DFT results

DFT-r2SCAN gives recoil-free γ-ray resonance absorption by gold-197 in AuGeSrZn2 (I4mm) an Au quadrupole splitting of -1.37 mm/s, an electric field gradient (EFG) Vzz at gold nuclei of -12.9 ×10²¹ V/m² and an electric field gradient asymmetry η at the gold nucleus of 0.00.
DFT-r2SCAN predicts that recoil-free γ-ray resonance absorption by iridium-193 in AsIrNa (P4/nmm) has an Ir quadrupole splitting of 0.78 mm/s, an electric field gradient (EFG) Vzz at iridium nuclei of 5.03 ×10²¹ V/m² and an electric field gradient asymmetry η at the iridium nucleus of 0.00.